Calculated properties

crystal; symmetry; case; method; result
Sr2Ca2Sb2Se; I4/mmm, No. 139; -; HSE06; "lattice constant a 5.324 Å; lattice constant c 17.23 Å; density 3.930 g/cm³; mean distance to the nearest neighbour 2.964 Å"
Al5N3PAs; R3m, No. 160; under an applied pressure of 15 GPa; r2SCAN; volume 12.4 Å³ per atom
AgInTeS; I212121; +2% uniaxial strain along [100]; r2SCAN; "longest distance from Te to its first shell of neighbours 2.806 Å; mean transverse strain -0.775 %"
Hf3Fe; Pnma, No. 62; -; PBEsol; volume 18.7 Å³ per atom
UFe4C4; I4/m, No. 87; -; PBEsol; "density 9.633 g/cm³; mean distance to the nearest neighbour 1.927 Å; lattice constant a 7.608 Å; lattice constant c 3.035 Å; mean distance from the Fe site to its 4 nearest neighbours 1.887 Å"
Mn2CuPb; F-43m; -; r2SCAN; net moment 0.09 μB per atom
YCo2Al2; I4/mmm, No. 139; -; mBEEF; energy of formation -0.41 eV per atom
TiCoPtAl; F-43m, No. 216; +2.4% uniaxial strain parallel to [001]; OFR2; "density of states within about 0.2 eV of the Fermi level 0.338 states/eV per atom; mean Fermi velocity 2.543 10⁵ m/s; spin polarisation near the Fermi level 36.61 %; largest spin moment on one atom 1.517 μB; energy relative to the unstrained cell 2.953 meV/atom; uniaxial stress, positive in tension 2.803 GPa"